Simulation summary

The vacancy-mediated Os self-diffusion jump in Os2Al3 [I4/mmm, no. 139] (3.11 Å hop along (0, -1, 0) in fractional coordinates) was studied in RPBE + a wind-force scattering model (remark: the same calculation in r2SCAN missed its lab check; its sign is often wrong in transition metals), where its electron-wind coefficient K, the wind's effective charge times the resistivity (negative if pushed along the electron flow) (current along the jump) equals -501 μΩ cm.
the reaction Mo(CH3C(CH2)(CH3)N)((CH3)3CN)* → Mo((CH3)3CN)* + CH3C(CH2)(CH3)N* on Si-terminated hexagonal MoSi2(10-11) was studied in optB88-vdW//rev-vdW-DF2 (remark: the same calculation in rev-vdW-DF2 missed its lab check; the saddle has no imaginary mode on a rigid slab), where its activation barrier from the adsorbed reactant equals 1.17 eV.
Within HSE06-D3(BJ)//r2SCAN+rVV10, the etch step (*GeH)(*Si)2SiH + HCl(g) → (*GeH)(*Si)SiHCl + *SiH (HCl breaking the Si-Si back bond) on (2×1)-reconstructed Si0.5Ge0.5(100) surface with each dimer atom terminated by one hydrogen atom (silicon atom with starting bonds of 1.49 Å to hydrogen, 2.35 and 2.36 Å to silicon and 2.46 Å to germanium, losing the 2.36 Å bond, 1.22 nm² simulation cell) (remark: its k-points omit Γ, so the gap may be too wide; one random arrangement of the alloy) is found to have a calculated gap of the thin slab with its surface states (before the step) of 2.07 eV, a highest occupied level of the slab (before the step, relative to vacuum) of -5.27 eV, a lowest unoccupied level of the slab (before the step, relative to vacuum) of -3.20 eV, a calculated gap of the thin slab with its surface states (at the transition state) of 2.05 eV and a calculated gap of the thin slab with its surface states (with the products adsorbed) of 2.16 eV.
Within r2SCAN+rVV10, an isolated W adatom on 1 ML pseudomorphic Pt/W(110) (remark: the added element's arrangement is assumed) is found to have a distance to the nearest Pt atom (at the easiest hop's saddle) of 2.35 Å, a height above the clean surface's outermost atom (at the easiest hop's saddle) of 1.71 Å, a Bader charge (at the easiest hop's saddle) of 0.78 e and a magnitude of its Hirshfeld spin moment (at the easiest hop's saddle) of 0.28 μB.
Within rev-vdW-DF2, H2 adsorbed on Mo(110) precovered with 2.9 (CH3)3CN per nm² (1.75 nm² cell) (remark: this method missed its lab check on clean surfaces; an adsorbed state may be short-lived; it may split as it lands; the clean surface's cell may differ in width) is found to have a change in adsorption energy from the clean surface (positive if weaker) of 0.03 eV.
Within ωB97M-V//ωB97X-D3(BJ), the gas-phase dissociative ionization e⁻ + SiH3(CH2Ph) → SiH2(CH2Ph) + H⁺ + 2 e⁻ (remark: not checked against measurements) is found to have a thermochemical threshold energy at 0 K of 17.40 eV.
An O atom (bonded to 1 Ga and 2 Zn; to 1 In, 1 Ga and 2 Zn without the defect; 3.43 Å from the defect) at an O vacancy (charge +2; the missing O was bonded to 1 In, 1 Ga and 1 Zn; nearest metals Zn at 2.3 Å, Zn at 2.8 Å, Ga at 3.0 Å, Ga at 3.0 Å and In at 3.2 Å) in amorphous InGaZnO4 (cooled at 3 K/ps) was studied in HSE06 on r2SCAN geometries (remark: such values missed their lab check; a learned potential made the glass), where its quadrupole coupling C_Q of ¹⁷O equals 4.93 MHz.
WF6 adsorbate on a dried a-SiO2 slab with strained, exposed Si and 1.4 free OH groups/nm² (molecular adsorption, coverage 0.69 nm⁻²) was studied in r2SCAN+rVV10 (remark: this method missed its lab check; one small patch, and a learned potential made the glass; the surface is metastable, as it has a lower form; at best metastable, as a reacted form is lower in r2SCAN+rVV10), where its adsorption energy (negative if bound) equals -0.53 eV.
Si on Hf's site in monoclinic HfO2 [P21/c] (charge 0, C1 symmetry, local vibrational mode: the 2nd highest of 2, mainly a stretch of O-Si) was studied in HSE06 at r2SCAN's lattice (remark: its lab check passed, but had no case like this; may lie within the host's longitudinal optical band), where its harmonic wavenumber equals 864 cm-1.
Within ωB97M-V//r2SCAN+rVV10, Mo(CO)6 adsorbed on a full inhibitor layer of butyltrihydroxysilane (bound by Si(nBu)(OH)3 + NH2* → SiC4H11O3* + NH3; 3.4 per nm²) on a-Si3N4 with an areal density of 4.3 per nm² for NH2 and 4.3 per nm² for NH (slab cell with a surface area of 1.16 nm²) (remark: not checked against measurements; one patch of a glass that a learned potential made; the slab has a lower form) is found to have a molecular adsorption energy (negative if bound) of -0.56 eV.
the gas-phase dissociative ionization e⁻ + IrCp(CO)2 → Ir(CO)2 + Cp⁺ + 2 e⁻ was studied in B2GP-PLYP-D3(BJ)//ωB97X-D3(BJ) (remark: not checked against measurements), where its thermochemical threshold energy at 0 K equals 12.57 eV.
Within DFT (r2SCAN), Te_O in bixbyite In2O3 (charge +2, atom: Te with 1 O at 1.97 Å and 5 In at 2.60 to 3.33 Å, part of the defect) is found to have a Bader charge of Te (ground state) of 0.19 e.
Within DFT (r2SCAN), an O atom (bonded to 3 In and 1 Ga; 3.44 Å from the defect) at an O vacancy (charge 0; the missing O was bonded to 1 In, 1 Ga and 2 Zn; nearest metals Ga at 1.7 Å, In at 1.8 Å, Zn at 1.9 Å, Zn at 2.8 Å and Zn at 2.9 Å) in amorphous InGaZnO_x (In/Ga/Zn molar ratio 5/1/6) (remark: not checked against measurements; a learned potential made the glass; with the core hole its sign may differ) is found to have an initial-state O 1s binding-energy shift (relative to its element's mean in the defect-free film) of -0.16 eV and an initial-state O 1s binding-energy shift (relative to the same atom without the defect) of -0.24 eV.
F on O's site in amorphous In-Ga-Zn oxide (In:Ga:Zn = 1:4:1) (at an O site originally bonded to Ga at 1.83 Å, Ga at 1.87 Å, Ga at 1.97 Å, Fermi level at the conduction band minimum, against ½F2 and ½O2) was studied in DD-PBE0 (remark: a learned potential made the glass; not checked against measurements; one site in one model), where its formation energy (charge +1) equals 0.41 eV.
a single Ag adatom at a B step (with a triangular microfacet) of Cu(111) was studied in r2SCAN+rVV10, where its distance to the nearest Cu atom (at the step's foot) equals 2.60 Å, its Bader charge (at the step's foot) equals -0.03 e and its magnitude of its Hirshfeld spin moment (at the step's foot) equals 0.00 μB.
MoO2Cl2 adsorbed on a full inhibitor layer of isopropanol (bound by iPrOH + OH* → C3H7O* + H2O; 3.6 per nm²), less one molecule per cell, on non-crystalline Al2O3 with 7.2 surface OH groups per square nanometer (slab cell with a surface area of 1.11 nm²) was studied in rev-vdW-DF2//r2SCAN+rVV10 (remark: not checked against measurements; one patch of a glass that a learned potential made; the slab has a lower form), where its molecular adsorption energy (negative if bound) equals -1.02 eV.
C40 HfSn2 (r²SCAN geometry) was studied in LAK, where its ballistic conductance per area (across the (0001) plane) equals 0.405 ×10¹⁵ S/m², its ballistic conductance per area (across the (10-10) plane) equals 0.483 ×10¹⁵ S/m², its ballistic conductance per area (across the (11-20) plane) equals 0.485 ×10¹⁵ S/m² and its ballistic conductance per area (across the (10-11) plane) equals 0.464 ×10¹⁵ S/m².
the gas-phase reaction SnMe3(SMe) → SnMe3 + SMe was studied in PBE0-D3(BJ), where its Sn-S distance to the leaving ligand in the reactant equals 2.415 Å, its total Wiberg-Mayer bond order to the leaving ligand equals 0.88, its relaxed force constant of the bond that breaks equals 181 N/m, its Bader charge on the leaving ligand in the reactant equals -0.49 e and its electronic dissociation energy to unrelaxed fragments equals 311 kJ/mol.
a substitutional H on an O site in amorphous gallium zinc oxide (Ga/Zn = 1/2) (chemical potentials from (1/2)O2 and (1/2)H2, EF at the CB edge, mean value for 4 sites with 2 Ga/1 Zn coordination) was studied in hybrid DFT (HSE06) (remark: a learned potential made the glass; not checked against measurements), where its formation energy (charge +1) equals 3.76 eV.
Within rev-vdW-DF2, an ordered monolayer of the phosphonic acid C12H27O3P (R-PO(OH)2 → RPO3H* + ½ H2, R = dodecyl) on bare Au(111) (3.43 molecules per nm², 1 per cell) (remark: without the herringbone reconstruction) is found to have a number of gauche bonds in the tails of 0 per cell, a mean number of bonds to the surface of 2 per molecule and a mean bond length from the molecule's O to the surface's Au of 2.29 Å.
An ordered monolayer of the phosphonic acid C11H25O3P (R-PO(OH)2 → RPO3H* + ½ H2, R = undecyl) on (0001) face of bare ruthenium (coverage 3.97 molecules nm⁻², 1 per surface cell) was studied in r2SCAN+rVV10 on rev-vdW-DF2 geometries (remark: this kind of calculation missed its lab check; such changes were mostly too negative), where its change in work function on coating equals -2.49 eV.
Within ωB97M-V//ωB97X-D3(BJ), the reaction (SiCl3)2O(g) + e⁻ → SiCl3OSiCl2⁻(g) + Cl(g) (parent molecule: hexachlorodisiloxane) (remark: not checked against measurements) is found to have a thermochemical threshold energy at 0 K of 1.72 eV.
The (11-20) PSF in InN [P6_3mc, no. 186] (one half-crystal displaced by 1/2[1-101] relative to the other) was studied in DFT (r2SCAN) (remark: not checked against measurements), where its fault energy equals 660 mJ/m².
SiClOCH3* → SiOCH3* + Cl* on the Si-terminated NbSi2(10-12) surface was studied in rev-vdW-DF2 (remark: not checked against measurements), where its reaction energy (each species adsorbed separately) equals -0.59 eV.
Within DFT (r2SCAN), ordinary Si–Si bond in the vicinity of the Si(001)/SiO2 interface (0.2 Å deep in the a-SiO2 layer measured from interface 2, bonded to 1 O and 3 Si) (remark: one site in one model; shallow levels aren't counted) is found to have a stable charge across the gap of Si of 0.00 e.
Within B2GP-PLYP-D3(BJ)//ωB97X-D3(BJ), the dipolar dissociation (DD) channel e⁻ + NH2OH → H⁻ + [HONH]⁺ + e⁻ (gas phase) (parent molecule: hydroxylamine) (remark: not checked against measurements) is found to have a thermochemical threshold energy at 0 K of 12.54 eV.
Within hybrid DFT (HSE06), a dangling bond on a Si atom with two Si-Ge bonds and one Si-O bond near the interface of a HfO2/SiO2 gate stack on Si0.75Ge0.25(001) pseudomorphically strained to Si (0.4 Å into the Si0.75Ge0.25 from interface 4, the lower (001) face of Si0.75Ge0.25 against SiO2, total charge 0, reaction: Si-H + H2O → Si-OH + H2) (remark: one path at one site in one model; more than one step, with one saddle converged; not checked against measurements) is found to have an energy of the transition state relative to the neutral passivated site alone and H2O in the gas of 1.27 eV.
Within DFT (r2SCAN), an In atom (bonded to 5 O and 1 H; to 6 O without the defect; 2.28 Å from the defect) at interstitial H (charge -1; as H on metal; nearest metals In at 1.8 Å, In at 2.3 Å, Zn at 2.4 Å, Zn at 3.0 Å and Zn at 3.1 Å) in amorphous InGaZnO_x (In/Ga/Zn molar ratio 2/1/1) (remark: not checked against measurements; a learned potential made the glass; usually not the lowest form at this charge; without the cell's charged background, about 0.2 eV higher per unit of positive charge; with the core hole its sign may differ) is found to have an initial-state In 1s binding-energy shift (relative to its element's mean in the defect-free film) of 0.33 eV and an initial-state In 1s binding-energy shift (relative to the same atom without the defect) of 0.28 eV.
An Al atom (bonded to 4 O at 1.74 to 1.80 Å; 2.3 Å into the amorphous Al2O3 from the interface) in a stack of a-Al2O3 on a-In3GaZn2O8 was studied in r2SCAN ΔSCF on HSE06 geometries (remark: atoms' shifts narrowly missed their lab check; one small model of the interface; the frozen core made Al's shifts 12% off in test molecules), where its core-level Al 2p binding-energy shift (relative to the mean line inside the amorphous Al2O3) equals -0.01 eV.
Within r2SCAN + T-matrix and Boltzmann transport, Ca on Al's site in wurtzite AlN [P63mc] (charge -1, no free-carrier scattering, 1e20 defects/cm³, averaged over directions) (remark: this method missed its lab check on dopants that give free carriers; the defect's scattering is probably a little low) is found to have a lattice thermal conductivity at 300 K (with only the defect's force-constant change) of 177 W/(m K).
Within r2SCAN + spin-orbit coupling + Boltzmann transport with a constant mean free path, orthorhombic perovskite SrNbO3 (relaxed using the r2SCAN functional, a the shortest axis and b the longest) (remark: not checked against measurements) is found to have a transverse orbital magnetoresistance Δρ/ρ (averaged over three axes, with field times mean free path at 100 T nm) of 1.0 %, a transverse orbital magnetoresistance Δρ/ρ (averaged over three axes, with field times mean free path at 1000 T nm) of 18 %, a longitudinal orbital magnetoresistance Δρ/ρ (averaged over three axes, with field times mean free path at 100 T nm) of 0.17 % and a longitudinal orbital magnetoresistance Δρ/ρ (averaged over three axes, with field times mean free path at 1000 T nm) of 3.9 %.
Within HISS, host Si-O bond close to the interface of an amorphous HfO2 film on amorphous SiO2 (1.3 Å into the amorphous SiO2 from interface 1, total charge 0, reaction: Si-O + HF → Si-F + H-O) (remark: one path at one site in one model; an end point may not be fully relaxed; the path dips below its start; not checked against measurements) is found to have a reaction energy (final less initial state) of 1.19 eV.